Computed values

optB88-vdW//r²SCAN+rVV10 gives the reaction O-H* + SiHCl3 → O-SiHCl2* + HCl on amorphous Si$_{2}$N$_{2}$O (1.7 NH$_{2}$/nm², 3.4 OH/nm², 3.4 NH/nm²) (simulation cell cross-section 1.18 nm²) (remark: not checked against measurements; its edge-sharing tetrahedra may be unusually reactive; one patch of a glass that a learned potential made; the adsorbed by-product has given its proton to another atom; the slab has a lower form) a final-state energy with products adsorbed, relative to reactants at infinite separation of -1.41 eV and an energy of desorption of the volatile product of 0.78 eV.
RPBE//rev-vdW-DF2 predicts that the dissociation of adsorbed CH$_{3}$C(C)CH into adsorbed CH$_{3}$C(C)C and H on Rh(111) (remark: not checked against measurements) has a ΔE$_{rxn}$ (species adsorbed separately) of 0.26 eV.
rev-vdW-DF2//r²SCAN+rVV10 predicts that the reaction Hf(NO3)4 → HfN4O12* (with its ring open) at a full inhibitor layer of acetic acid (bound by AcOH → C2H3O2* + ½ H2; 7.6 per nm²) on clean Ru(0001) (simulation cell cross-section 1.57 nm²) (remark: not checked against measurements; a product has no bond to the surface, and might desorb; includes a rearrangement of the surface; the inhibitors move aside, over an unknown barrier) has a final-state energy with products adsorbed, relative to reactants at infinite separation of -2.14 eV.
RPBE//rev-vdW-DF2 gives SiF$_{2}$CH$_{3}$(ads) → CH$_{3}$(ads) + SiF$_{2}$(ads) on C54-phase TiSi$_{2}$(111) with Si termination (remark: not checked against measurements) a ΔE$_{rxn}$ (species adsorbed separately) of 0.39 eV.